Calculated properties

Task: estimate the HSE06 result for Ni2ScSi3 (I4/mmm, #139) (remark: doubtful: it includes the strain energy of another functional's geometry).
Answer: E_f -0.70 eV atom⁻¹

Task: estimate the AM05 result for ZrYN2 (P4/mmm, #123).
Answer: E_f -2.00 eV atom⁻¹